Simulation summary

At the GGA-PBEsol level, the C40 NbSi₂ (0001) surface (10.9 Å film) shows a work function Φ of 4.13 eV. Experiment gives NbSi2 (P6222) a work function of 4.19 eV (298 K).
According to PET-MAD-S 1.6 (machine-learned potential), the Va_Si⁰ defect in ZrSiS (P4/nmm) (under -2.4% of biaxial strain in the (001) plane, 24-atom cell, from the pure elements) has a formation enthalpy of 1.72 eV.